cleavage of the SiHF-Si backbond by F⁻ in water on an edge of the H-capped Si10 cage model of Si(100), 3 extra explicit H2O, [etchant] = 1 M, associative pathway by PBE0-D3(BJ)/SMD//B3LYP-D4 (remark: this method missed its lab check) => Gibbs energy of the reactant complex relative to the separated reactants (25 °C) 34.8 kJ/mol, Gibbs energy of the first intermediate relative to the separated reactants (adduct, 25 °C) 15.9 kJ/mol, Gibbs energy of the second intermediate relative to the separated reactants (with the bond broken and a new group on the center, 25 °C) 46.6 kJ/mol, Gibbs energy of the third transition state relative to the separated reactants (Si-O forms, 25 °C) 61.1 kJ/mol, Gibbs energy of the third intermediate relative to the separated reactants (with the bond broken and a new group on the center, 25 °C) 54.6 kJ/mol, Gibbs energy of the fourth transition state relative to the separated reactants (H transfer, 25 °C) 58.3 kJ/mol
cleavage of the Ti–O bond by H₃PO₄ in water for the TiF₃-OTi(OH)₃ cluster model of TiO₂, 3 additional explicit waters, etchant concentration 1 mol/L, via initial coordination of the entering group to the metal by LC-ωPBE-D3(BJ)/SMD//B3LYP-D4 (remark: this method missed its lab check; includes the metal's uptake of water; the metal may hold too few waters; forms with a further bridge, which can be much lower, were left out) => Gibbs energy of the reactant complex relative to the separated reactants (25 °C) -9.3 kJ/mol, Gibbs energy of the first transition state relative to the separated reactants (Ti-O forms and H transfer, 25 °C) 7.8 kJ/mol, Gibbs energy of the first intermediate relative to the separated reactants (with the bond whole and a new group other than water on the metal, 25 °C) -26.4 kJ/mol, Gibbs energy of the second transition state relative to the separated reactants (H transfer, 25 °C) -14.2 kJ/mol, Gibbs energy of the second intermediate relative to the separated reactants (with the bond whole and a new group other than water on the metal, 25 °C) -18.4 kJ/mol, Gibbs energy of the third transition state relative to the separated reactants (Ti-O breaks, 25 °C) 10.6 kJ/mol
cleavage of the In–P bond by H₃PO₄ in water for the InCl₂(H₂O)-PH₂ cluster model of InP, 3 additional explicit waters, etchant concentration 1 mol/L, via initial coordination of the entering group to the metal by ωB97M-V/C-PCM//B3LYP-D4 (remark: this method missed its lab check; includes the metal's uptake of water; the metal may hold too few waters) => Gibbs energy of the reactant complex relative to the separated reactants (25 °C) 11.7 kJ/mol, Gibbs energy of the first transition state relative to the separated reactants (In-O forms, 25 °C) 21.2 kJ/mol, Gibbs energy of the first intermediate relative to the separated reactants (with the bond whole and a new group other than water on the metal, 25 °C) -14.0 kJ/mol, Gibbs energy of the second transition state relative to the separated reactants (2 H transfers, 25 °C) 50.9 kJ/mol, Gibbs energy of the second intermediate relative to the separated reactants (with the bond whole and a new group other than water on the metal, 25 °C) -29.3 kJ/mol, Gibbs energy of the third transition state relative to the separated reactants (In-P breaks, 25 °C) 2.4 kJ/mol
cleavage of the Hf–O bond by HCl in water for the Hf(OH)₃-OHf(OH)₃ cluster model of HfO₂, 3 additional explicit water molecules, 1 M preassociated etchant, incoming ligand binds to the metal first by r2SCAN-D4/SMD//B3LYP-D4 (remark: this method missed its lab check; includes the metal's uptake of water; the metal may hold too few waters; forms with a further bridge, which can be much lower, were left out) => Gibbs energy of the reactant complex relative to the separated reactants (25 °C) -104.1 kJ/mol, Gibbs energy of the first transition state relative to the separated reactants (Hf-Cl forms, 25 °C) -87.2 kJ/mol, Gibbs energy of the intermediate relative to the separated reactants (with the bond whole and a new group other than water on the metal, 25 °C) -126.8 kJ/mol, Gibbs energy of the second transition state relative to the separated reactants (Hf-O breaks, 25 °C) -77.1 kJ/mol, Gibbs energy of the product complex relative to the separated reactants (25 °C) -86.2 kJ/mol
Si-C bond-breaking step in wet etching of low-k SiCOH (modeled by the SiF₃-CH₃ cluster) by aqueous OH⁻, no further explicit waters, etchant at 1 mol/L, associative path by ωB97M-V/SMD//B3LYP-D4 (remark: this method missed its lab check; with so few waters the separated reactants lie too high, so the etchant seems too reactive) => Gibbs energy of the reactant complex relative to the separated reactants (25 °C) 18.4 kJ/mol, Gibbs energy of the first transition state relative to the separated reactants (Si-O forms, 25 °C) 24.1 kJ/mol, Gibbs energy of the intermediate relative to the separated reactants (adduct, 25 °C) -100.0 kJ/mol, Gibbs energy of the second transition state relative to the separated reactants (Si-C breaks and H transfer, 25 °C) 52.4 kJ/mol, Gibbs energy of the product complex relative to the separated reactants (25 °C) -159.5 kJ/mol
Si-N bond breaking by acid hydrolysis (H₃O⁺ in water, Si3N4 cluster model Si(NHSiH₃)₂(NH₂)-NHSiH₃), 3 extra explicit H2O, [etchant] = 1 M, associative pathway by ωB97M-V/C-PCM//B3LYP-D4 (remark: this method missed its lab check) => Gibbs energy of the reactant complex relative to the separated reactants (25 °C) -21.8 kJ/mol, Gibbs energy of the first intermediate relative to the separated reactants (adduct, 25 °C) 1.7 kJ/mol, Gibbs energy of the second intermediate relative to the separated reactants (adduct, 25 °C) 23.7 kJ/mol, Gibbs energy of the third transition state relative to the separated reactants (H transfer, 25 °C) 21.6 kJ/mol, Gibbs energy of the third intermediate relative to the separated reactants (adduct, 25 °C) -27.2 kJ/mol, Gibbs energy of the fourth transition state relative to the separated reactants (Si-N breaks, 25 °C) -22.5 kJ/mol
aqueous cleavage of the B-O bond of B(OH)2-OSi(OH)3 (a cluster model of borosilicate glass) by HO2⁻ (keeping its O-O bond), 3 extra explicit H2O, [etchant] = 1 M, associative pathway by ωB97M-V/SMD//B3LYP-D4 (remark: this method missed its lab check) => Gibbs energy of the reactant complex relative to the separated reactants (25 °C) -12.9 kJ/mol, Gibbs energy of the first transition state relative to the separated reactants (B-O forms, 25 °C) 7.5 kJ/mol, Gibbs energy of the intermediate relative to the separated reactants (adduct, 25 °C) -36.5 kJ/mol, Gibbs energy of the second transition state relative to the separated reactants (B-O breaks, 25 °C) 13.1 kJ/mol, Gibbs energy of the product complex relative to the separated reactants (25 °C) -2.6 kJ/mol
the aqueous cleavage of the Si-Si bond of SiH3-SiH3 (a cluster model of silicon) by water, 3 further explicit waters, in pure water, direct path with no adduct by ωB97M-V/C-PCM//B3LYP-D4 (remark: this method missed its lab check) => Gibbs energy of the reactant complex relative to the separated reactants (25 °C) 24.2 kJ/mol, Gibbs energy of the first transition state relative to the separated reactants (Si-O forms, Si-Si breaks and 2 H transfers, 25 °C) 143.1 kJ/mol, Gibbs energy of the intermediate relative to the separated reactants (with the bond broken and a new group on the center, 25 °C) 118.8 kJ/mol, Gibbs energy of the product complex relative to the separated reactants (25 °C) -57.5 kJ/mol
the aqueous cleavage of the Si-O bond of Si(CH3)3-OSiH3 (a cluster model of a low-k organosilicate) by HCl, 3 further explicit waters, etchant at 1 mol/L, its parts already together, direct path with no adduct by ωB97M-V/SMD//B3LYP-D4 (remark: this method missed its lab check) => Gibbs energy of the reactant complex relative to the separated reactants (25 °C) 26.1 kJ/mol, Gibbs energy of the transition state relative to the separated reactants (Si-Cl forms, Si-O breaks and 2 H transfers, 25 °C) 87.2 kJ/mol, Gibbs energy of the product complex relative to the separated reactants (25 °C) 45.6 kJ/mol
Si-O bond breaking by H₂PO₄⁻(aq) in SiO₂ modeled as a Si(OSiH₃)₂(OH)-OSiH₃ cluster, 3 extra explicit H2O, [etchant] = 1 M, associative pathway by LC-ωPBE-D3(BJ)/SMD//B3LYP-D4 (remark: this method missed its lab check) => Gibbs energy of the reactant complex relative to the separated reactants (25 °C) 7.0 kJ/mol, Gibbs energy of the first transition state relative to the separated reactants (Si-O forms, 25 °C) 45.9 kJ/mol, Gibbs energy of the intermediate relative to the separated reactants (adduct, 25 °C) 32.7 kJ/mol, Gibbs energy of the second transition state relative to the separated reactants (Si-O breaks and H transfer, 25 °C) 54.7 kJ/mol, Gibbs energy of the product complex relative to the separated reactants (25 °C) 20.6 kJ/mol
breaking of the Si-Ge bond in a cluster model of SiGe, SiH₂(GeH₃)-GeH₃, by HF with H₃O⁺ participation in the aqueous phase, adduct-free direct pathway, 1 M etchant as a preformed complex, 3 added explicit waters by PBE0-D3(BJ)/SMD//B3LYP-D4 (remark: this method missed its lab check) => Gibbs energy of the reactant complex relative to the separated reactants (25 °C) 24.8 kJ/mol, Gibbs energy of the transition state relative to the separated reactants (Si-F forms, Si-Ge breaks and 3 H transfers, 25 °C) 129.3 kJ/mol, Gibbs energy of the product complex relative to the separated reactants (25 °C) -17.5 kJ/mol
the aqueous oxidation of the Si-Si bond of Si(GeH3)2(OH)-SiH3 (a cluster model of SiGe) by HO2⁻, 3 further explicit waters, etchant at 1 mol/L, multistep oxidation by r2SCAN-D4/SMD//B3LYP-D4 (remark: this method missed its lab check) => Gibbs energy of the reactant complex relative to the separated reactants (25 °C) -22.3 kJ/mol, Gibbs energy of the first transition state relative to the separated reactants (Si-O forms, 25 °C) 18.9 kJ/mol, Gibbs energy of the intermediate relative to the separated reactants (adduct, 25 °C) -6.0 kJ/mol, Gibbs energy of the second transition state relative to the separated reactants (Si-O forms, Si-Si breaks, O-O breaks and 2 H transfers, 25 °C) -7.8 kJ/mol, Gibbs energy of the product complex relative to the separated reactants (25 °C) -524.2 kJ/mol
the aqueous cleavage of the In-N bond of InCl2(H2O)-NH2 (a cluster model of InN) by acid hydrolysis with H3O⁺, 3 further explicit waters, etchant at 1 mol/L, hydrolysis by PBE0-D3(BJ)/SMD//B3LYP-D4 (remark: this method missed its lab check; includes the metal's uptake of water; the metal may hold too few waters) => Gibbs energy of the reactant complex relative to the separated reactants (25 °C) -25.9 kJ/mol, Gibbs energy of the transition state relative to the separated reactants (In-N breaks and H transfer, 25 °C) 33.2 kJ/mol, Gibbs energy of the product complex relative to the separated reactants (25 °C) -8.5 kJ/mol
splitting of the SiH₂-Si bond by HF₂⁻ at a (100)-type edge atom of a water-solvated ten-atom silicon cage with dangling bonds saturated by hydrogen, 3 extra explicit H2O, [etchant] = 1 M, associative pathway by ωB97M-V/C-PCM//B3LYP-D4 (remark: this method missed its lab check) => Gibbs energy of the reactant complex relative to the separated reactants (25 °C) 35.0 kJ/mol, Gibbs energy of the first transition state relative to the separated reactants (Si-F forms and 2 H transfers, 25 °C) 74.1 kJ/mol, Gibbs energy of the first intermediate relative to the separated reactants (adduct, 25 °C) 56.1 kJ/mol, Gibbs energy of the second intermediate relative to the separated reactants (with the bond broken and a new group on the center, 25 °C) 79.4 kJ/mol, Gibbs energy of the third transition state relative to the separated reactants (H transfer, 25 °C) 83.1 kJ/mol, Gibbs energy of the product complex relative to the separated reactants (25 °C) -44.1 kJ/mol
aqueous cleavage of the Si-O bond of SiF2-O in the ring SiF2O(SiH2O) (a cluster model of strained SiO2) by acid hydrolysis with H3O⁺, 3 extra explicit H2O, [etchant] = 1 M, associative pathway by LC-ωPBE-D3(BJ)/SMD//B3LYP-D4 (remark: this method missed its lab check; probably too high, as the hydronium must stay beside the bond) => Gibbs energy of the reactant complex relative to the separated reactants (25 °C) 34.7 kJ/mol, Gibbs energy of the intermediate relative to the separated reactants (adduct, 25 °C) -3.4 kJ/mol, Gibbs energy of the product complex relative to the separated reactants (25 °C) -76.4 kJ/mol
Ge(GeH₃)(OH)₂-GeH₃/H2O etch reaction (germanium cluster model, Ge-Ge bond breaking, H₃PO₄-assisted, aqueous), adduct-free direct pathway, 1 M etchant, 3 added explicit waters by LC-ωPBE-D3(BJ)/SMD//B3LYP-D4 (remark: this method missed its lab check) => Gibbs energy of the reactant complex relative to the separated reactants (25 °C) 11.2 kJ/mol, Gibbs energy of the intermediate relative to the separated reactants (with the bond broken and a new group on the center, 25 °C) 151.1 kJ/mol, Gibbs energy of the second transition state relative to the separated reactants (2 H transfers, 25 °C) 148.4 kJ/mol, Gibbs energy of the product complex relative to the separated reactants (25 °C) 4.9 kJ/mol
aqueous cleavage of the Al-O bond of [Al(H2O)5-OH2]³⁺ by water, aqua ligand exchange, in pure water, 3 extra water molecules treated explicitly by ωB97M-V/C-PCM//B3LYP-D4 (remark: this method missed its lab check; continuum solvation is poor at so high a charge) => Gibbs energy of the reactant complex relative to the separated reactants (25 °C) -46.5 kJ/mol, Gibbs energy of the transition state relative to the separated reactants (Al-O breaks, 25 °C) 8.4 kJ/mol, Gibbs energy of the product complex relative to the separated reactants (25 °C) -49.2 kJ/mol
aqueous cleavage of the Si-C bond of Si(OH)3-C≡CH (a cluster model of a low-k film, as made or after a plasma) by water, associative route in pure H₂O, 3 explicit waters in addition to the reactants by r2SCAN-D4/SMD//B3LYP-D4 (remark: this method missed its lab check) => Gibbs energy of the reactant complex relative to the separated reactants (25 °C) 5.9 kJ/mol, Gibbs energy of the first transition state relative to the separated reactants (Si-O forms and 2 H transfers, 25 °C) 68.9 kJ/mol, Gibbs energy of the intermediate relative to the separated reactants (adduct, 25 °C) 66.3 kJ/mol, Gibbs energy of the second transition state relative to the separated reactants (Si-C breaks and 2 H transfers, 25 °C) 98.5 kJ/mol, Gibbs energy of the product complex relative to the separated reactants (25 °C) -50.4 kJ/mol
Ge–H oxidation in Ge(SiH₃)₃–H (SiGe cluster model) by H₂O₂(aq), oxidation by a one-step mechanism, 1 mol dm⁻³ etchant, 3 explicit water molecules added by LC-ωPBE-D3(BJ)/SMD//B3LYP-D4 (remark: this method missed its lab check) => Gibbs energy of the reactant complex relative to the separated reactants (25 °C) 29.0 kJ/mol, Gibbs energy of the transition state relative to the separated reactants (Ge-O forms, H-O forms, Ge-H breaks, O-O breaks and 4 H transfers, 25 °C) 183.8 kJ/mol, Gibbs energy of the product complex relative to the separated reactants (25 °C) -328.7 kJ/mol
aqueous oxidation of the Si-C bond of Si(OH)3-CH3 (a cluster model of a low-k organosilicate) by peracetic acid, 1 M etchant, +3 explicit H2O, multi-step oxidation by PBE0-D3(BJ)/SMD//B3LYP-D4 (remark: this method missed its lab check) => Gibbs energy of the reactant complex relative to the separated reactants (25 °C) 12.0 kJ/mol, Gibbs energy of the first transition state relative to the separated reactants (Si-O forms, 25 °C) 96.7 kJ/mol, Gibbs energy of the intermediate relative to the separated reactants (adduct, 25 °C) 87.2 kJ/mol, Gibbs energy of the second transition state relative to the separated reactants (C-O forms, Si-C breaks, O-O breaks and H transfer, 25 °C) 136.6 kJ/mol, Gibbs energy of the product complex relative to the separated reactants (25 °C) -319.5 kJ/mol
the aqueous cleavage of the Ge-Ge bond of Ge(SiH3)2(OH)-GeH3 (a cluster model of SiGe) by F⁻, 3 further explicit waters, etchant at 1 mol/L, direct path with no adduct by r2SCAN-D4/SMD//B3LYP-D4 (remark: this method missed its lab check) => Gibbs energy of the reactant complex relative to the separated reactants (25 °C) 21.0 kJ/mol, Gibbs energy of the intermediate relative to the separated reactants (with the bond broken and a new group on the center, 25 °C) 108.0 kJ/mol, Gibbs energy of the second transition state relative to the separated reactants (H transfer, 25 °C) 113.4 kJ/mol, Gibbs energy of the product complex relative to the separated reactants (25 °C) 42.7 kJ/mol
Si-O bond breaking by HF₂⁻(aq) in SiO₂ modeled as a Si(OH)₃-OSiH₃ cluster, no further explicit waters, etchant at 1 mol/L, associative path by r2SCAN-D4/SMD//B3LYP-D4 (remark: this method missed its lab check; with so few waters the separated reactants lie too high, so the etchant seems too reactive) => Gibbs energy of the reactant complex relative to the separated reactants (25 °C) -15.2 kJ/mol, Gibbs energy of the first transition state relative to the separated reactants (Si-F forms, 25 °C) 22.1 kJ/mol, Gibbs energy of the intermediate relative to the separated reactants (adduct, 25 °C) 7.9 kJ/mol, Gibbs energy of the second transition state relative to the separated reactants (Si-O breaks and H transfer, 25 °C) 19.6 kJ/mol, Gibbs energy of the product complex relative to the separated reactants (25 °C) -18.3 kJ/mol
oxidation of the Si-H bond in the SiGe cluster model Si(GeH₃)(SiH₃)₂-H by aqueous peracetic acid, oxidation by a one-step mechanism, 1 mol dm⁻³ etchant, 3 explicit water molecules added by LC-ωPBE-D3(BJ)/SMD//B3LYP-D4 (remark: this method missed its lab check) => Gibbs energy of the reactant complex relative to the separated reactants (25 °C) 20.3 kJ/mol, Gibbs energy of the transition state relative to the separated reactants (Si-O forms, H-O forms, Si-H breaks, O-O breaks and 2 H transfers, 25 °C) 163.0 kJ/mol, Gibbs energy of the product complex relative to the separated reactants (25 °C) -389.3 kJ/mol
hydrolytic cleavage of the silicon–carbon bond in Si(OH)₃-CH₂SiH₃ (a molecular model for SiC or SiCO) by liquid water, associative route in pure H₂O, 4 explicit waters in addition to the reactants by ωB97M-V/C-PCM//B3LYP-D4 (remark: this method missed its lab check) => Gibbs energy of the reactant complex relative to the separated reactants (25 °C) 13.8 kJ/mol, Gibbs energy of the first transition state relative to the separated reactants (Si-O forms and 2 H transfers, 25 °C) 107.7 kJ/mol, Gibbs energy of the intermediate relative to the separated reactants (adduct, 25 °C) 110.5 kJ/mol, Gibbs energy of the second transition state relative to the separated reactants (Si-C breaks and H transfer, 25 °C) 189.7 kJ/mol, Gibbs energy of the product complex relative to the separated reactants (25 °C) -60.6 kJ/mol
the aqueous cleavage of the Si-O bond of SiF3-OSiF3 (a cluster model of SiO2) by HF, 3 further explicit waters, etchant at 1 mol/L, associative path by ωB97M-V/SMD//B3LYP-D4 (remark: this method missed its lab check) => Gibbs energy of the reactant complex relative to the separated reactants (25 °C) 20.7 kJ/mol, Gibbs energy of the first transition state relative to the separated reactants (Si-F forms and 2 H transfers, 25 °C) 22.7 kJ/mol, Gibbs energy of the first intermediate relative to the separated reactants (adduct, 25 °C) -15.6 kJ/mol, Gibbs energy of the second transition state relative to the separated reactants (Si-O forms, 25 °C) -3.5 kJ/mol, Gibbs energy of the second intermediate relative to the separated reactants (adduct, 25 °C) -8.1 kJ/mol, Gibbs energy of the product complex relative to the separated reactants (25 °C) -1.5 kJ/mol
aqueous cleavage of the Ge-Ge bond of GeH2(GeH3)-GeH3 (a cluster model of germanium) by water (helped by ethylenediamine), adduct-free direct pathway, 1 M etchant, 3 added explicit waters by ωB97M-V/SMD//B3LYP-D4 (remark: this method missed its lab check) => Gibbs energy of the reactant complex relative to the separated reactants (25 °C) 23.0 kJ/mol, Gibbs energy of the intermediate relative to the separated reactants (with the bond broken and a new group on the center, 25 °C) 100.7 kJ/mol, Gibbs energy of the second transition state relative to the separated reactants (H transfer, 25 °C) 129.3 kJ/mol, Gibbs energy of the product complex relative to the separated reactants (25 °C) 40.2 kJ/mol
the aqueous cleavage of the Ge-S bond of GeH2(OH)-SGeH3 (a cluster model of GeS2) by water, 3 further explicit waters, in pure water, associative path by ωB97M-V/C-PCM//B3LYP-D4 (remark: this method missed its lab check) => Gibbs energy of the reactant complex relative to the separated reactants (25 °C) 18.0 kJ/mol, Gibbs energy of the first transition state relative to the separated reactants (Ge-O forms and 3 H transfers, 25 °C) 96.0 kJ/mol, Gibbs energy of the intermediate relative to the separated reactants (adduct, 25 °C) 90.4 kJ/mol, Gibbs energy of the product complex relative to the separated reactants (25 °C) 42.7 kJ/mol
aqueous cleavage of the Si-Si bond of SiH2(OH)-SiH2BH3⁻ (a cluster model of boron-doped silicon) by HF2⁻, 3 extra explicit H2O, [etchant] = 1 M, associative pathway by ωB97M-V/C-PCM//B3LYP-D4 (remark: this method missed its lab check; continuum solvation is poor at so high a charge) => Gibbs energy of the reactant complex relative to the separated reactants (25 °C) 26.5 kJ/mol, Gibbs energy of the intermediate relative to the separated reactants (adduct, 25 °C) 53.5 kJ/mol, Gibbs energy of the second transition state relative to the separated reactants (Si-Si breaks and 2 H transfers, 25 °C) 141.8 kJ/mol, Gibbs energy of the product complex relative to the separated reactants (25 °C) -104.7 kJ/mol
NH₂O⁻-induced splitting of the Si–N bond of the water-solvated silicon nitride cluster Si(NH₂)₂F-NHSiH₃, 3 extra explicit H2O, [etchant] = 1 M, associative pathway by LC-ωPBE-D3(BJ)/SMD//B3LYP-D4 (remark: this method missed its lab check) => Gibbs energy of the reactant complex relative to the separated reactants (25 °C) 19.8 kJ/mol, Gibbs energy of the first transition state relative to the separated reactants (Si-O forms, 25 °C) 50.0 kJ/mol, Gibbs energy of the first intermediate relative to the separated reactants (adduct, 25 °C) -12.5 kJ/mol, Gibbs energy of the second transition state relative to the separated reactants (H transfer, 25 °C) 0.4 kJ/mol, Gibbs energy of the second intermediate relative to the separated reactants (adduct, 25 °C) -12.3 kJ/mol, Gibbs energy of the third transition state relative to the separated reactants (Si-O forms, 25 °C) 41.6 kJ/mol
Ga–O bond scission in Ga(OH)₂(H₂O)–OIn(OH)₂(H₂O) (cluster model of In-, Ga-, Zn- or Sn-based oxides like IGZO or ITO) by HCl in water, 3 additional explicit water molecules, 1 M preassociated etchant, incoming ligand binds to the metal first by ωB97M-V/C-PCM//B3LYP-D4 (remark: this method missed its lab check; includes the metal's uptake of water; the metal may hold too few waters; forms with a further bridge, which can be much lower, were left out) => Gibbs energy of the reactant complex relative to the separated reactants (25 °C) -115.8 kJ/mol, Gibbs energy of the intermediate relative to the separated reactants (with the bond whole and a new group other than water on the metal, 25 °C) -99.1 kJ/mol, Gibbs energy of the product complex relative to the separated reactants (25 °C) -78.5 kJ/mol
aqueous cleavage of the Si-O bond of Si(OH)2F-OSi(OH)3 (a cluster model of SiO2) by water (helped by acetic acid), 3 extra explicit H2O, [etchant] = 1 M, associative pathway by ωB97M-V/C-PCM//B3LYP-D4 (remark: this method missed its lab check) => Gibbs energy of the reactant complex relative to the separated reactants (25 °C) 6.0 kJ/mol, Gibbs energy of the first transition state relative to the separated reactants (Si-O forms, 25 °C) 37.0 kJ/mol, Gibbs energy of the first intermediate relative to the separated reactants (adduct, 25 °C) 35.8 kJ/mol, Gibbs energy of the second transition state relative to the separated reactants (2 H transfers, 25 °C) 59.8 kJ/mol, Gibbs energy of the second intermediate relative to the separated reactants (adduct, 25 °C) 45.3 kJ/mol, Gibbs energy of the third transition state relative to the separated reactants (Si-O breaks, 25 °C) 58.7 kJ/mol
breaking of the Si-O bond in a cluster model of SiO₂, SiF₃-OSi(OH)₃, by H₃PO₄ with H₃O⁺ participation in the aqueous phase, associative mechanism, 3 additional explicit waters, preformed etchant complex at 1 mol/L by PBE0-D3(BJ)/SMD//B3LYP-D4 (remark: this method missed its lab check) => Gibbs energy of the reactant complex relative to the separated reactants (25 °C) 17.4 kJ/mol, Gibbs energy of the first intermediate relative to the separated reactants (adduct, 25 °C) 15.5 kJ/mol, Gibbs energy of the second intermediate relative to the separated reactants (adduct, 25 °C) 45.5 kJ/mol, Gibbs energy of the third intermediate relative to the separated reactants (adduct, 25 °C) 48.0 kJ/mol, Gibbs energy of the fourth transition state relative to the separated reactants (Si-O breaks, 25 °C) 53.0 kJ/mol, Gibbs energy of the product complex relative to the separated reactants (25 °C) 23.0 kJ/mol